## Al4NPAs2 (I-4)
DFT-HSE06 results
calculated bandgap: 1.62 eV

## cubic perovskite NaTaO3, uniaxially strained by +1.5% along [001]
SevenNet-0+D3(BJ) (machine-learned potential) results
energy difference ΔE with respect to the unstrained lattice: 3.443 meV atom⁻¹
stress along the uniaxial loading direction (positive for tension): 5.794 GPa

## wurtzite GaN, ε_biax = +2.4% in the (11-20) plane, all other strains zero
DFT-PBE results
average nearest-neighbor distance: 1.992 Å
shortest Ga–X distance (X in the first shell): 1.992 Å
first-shell Ga bond distance (max.): 2.017 Å

## RuCoNiAl6 (Imm2)
DFT-PBE results
DOS within ~0.2 eV of E_F: 0.555 states/eV per atom

## Ru2TaSn (Fm-3m), constrained to the Ru2FeSn lattice
DFT-PBEsol results
calculated bandgap: 0.00 eV

## ZrSi3N4 (R-3m)
SevenNet-l3i5 (machine-learned potential) results
lowest Γ-point phonon frequency excluding acoustic modes (imaginary reported as negative): -228.8 cm^-1

## Zn2PBr (R3m), on the lattice of Zn2AsBr
HSEsol results
calculated bandgap: 0.75 eV

## Ga4Al4N7As (Pm), uniaxially strained by +0.8% along [100]
PBE+D3(BJ) results
calculated bandgap: 0.00 eV

## ordered Hf0.5Ti0.5O2 (Pc)
DFT-PBEsol results
electron effective mass m*: 1.90 mₑ

## SnO, sheet
DFT-PBE results
electron affinity: 2.36 eV

## rock-salt ZrN (Fm-3m)
revPBE+SOC results
DOS within ~0.2 eV of E_F: 0.342 states/eV per atom
average Fermi velocity: 9.930 10⁵ m/s

## Mn3Rh2O8 (Cmce)
PBE+U results
net magnetization: 0.85 μ_B/atom

## wurtzite BeS
GLLB-SC results
calculated direct gap E_g,dir: 7.094 eV

## PbFe2HfO6 (R3)
SevenNet-l3i5 (machine-learned potential) results
remark: without LO-TO splitting
highest phonon wavenumber at q = 0 (without LO–TO splitting): 626 cm^-1

## Sb2Se2Te, sheet, +0.75% uniaxial strain in its plane, at right angles to a shortest lattice vector
HSE06@PBE results
calculated direct gap E_g,dir: 1.504 eV

## Ni6SbTe2 (I4mm), shear strain of +1.12% between the [001] and [100] directions
DFT-PBEsol results
average nearest-neighbor distance: 2.516 Å
shortest Te–X distance (X in the first shell): 2.462 Å
first-shell Te bond distance (max.): 2.665 Å